{"compound": "MnNi5", "space_group": "P-62m", "system": "biaxially strained by -1.5% in the (0001) plane", "method": "HSE12s", "calculated E_gap [eV]": 0.00}